DFT (r2SCAN) run on Ag (Fm-3m, No. 225), Cu-In complex formed by replacing two Ag atoms with one Cu and one In, cell with 108 lattice sites, actual separation 4.13 Å, nominal site separation 4.11 Å, 4 mutual host neighbours finished: minimum In-Ag distance = 2.92 Å, displacement of In from the ideal lattice site = 0.00 Å